First-principles data

## h-BN (P63/mmc), nickel atom occupying a boron lattice site
hybrid DFT (HSE06) results
d_min(Ni–N), q = +1: 1.79 Å
off-centre displacement of the Ni atom at charge +1: 1.03 Å
d_min(Ni–N), q = 0: 1.80 Å
off-centre displacement of the Ni atom at charge 0: 1.04 Å
d_min(Ni–N), q = -1: 1.84 Å
off-centre displacement of the Ni atom at charge -1: 1.07 Å

## AlN, nickel atom occupying an aluminum lattice site
hybrid DFT (HSE06) results
d_min(Ni–N), q = -2: 2.01 Å
off-centre displacement of the Ni atom at charge -2: 0.28 Å

## InAl7N8 (Cm), Ni on Al's site, an ordered alloy, on the 2a site with 4 N neighbours at a mean 1.91 Å
DD-RSH-CAM results
d_min(Ni–N), q = +1: 1.93 Å
off-centre displacement of the Ni atom at charge +1: 0.05 Å
d_min(Ni–N), q = 0: 1.92 Å
off-centre displacement of the Ni atom at charge 0: 0.00 Å
d_min(Ni–N), q = -1: 2.04 Å
off-centre displacement of the Ni atom at charge -1: 0.04 Å

## YAl3N4 (Cm), nickel atom occupying an yttrium lattice site, alloy with an ordered atomic arrangement
DFT (r2SCAN) results
d_min(Ni–N), q = -1: 1.98 Å
off-centre displacement of the Ni atom at charge -1: 0.06 Å

## GaAl7N8 (Cm), Ni on Al's site, an ordered alloy, on the 2a site with 4 N neighbours at a mean 1.90 Å
DFT (r2SCAN) results
d_min(Ni–N), q = -1: 2.00 Å
off-centre displacement of the Ni atom at charge -1: 0.04 Å
d_min(Ni–N), q = -2: 2.00 Å
off-centre displacement of the Ni atom at charge -2: 0.29 Å

## GaN, nickel atom occupying a gallium lattice site
DD-RSH-CAM results
remark: this charge state isn't settled
d_min(Ni–N), q = +1: 1.92 Å
off-centre displacement of the Ni atom at charge +1: 0.00 Å
d_min(Ni–N), q = 0: 1.93 Å
off-centre displacement of the Ni atom at charge 0: 0.01 Å
d_min(Ni–N), q = -1: 2.02 Å
off-centre displacement of the Ni atom at charge -1: 0.05 Å

## ordered Sc0.125Al0.875N (Cm), nickel interstitial defect, alloy with an ordered atomic arrangement
DFT (r2SCAN) results
d_min(Ni–N), q = +3: 1.89 Å
d_min(Ni–N), q = +2: 1.98 Å
d_min(Ni–N), q = +1: 1.86 Å
d_min(Ni–N), q = 0: 1.88 Å
d_min(Ni–N), q = -1: 1.94 Å
d_min(Ni–N), q = -2: 2.00 Å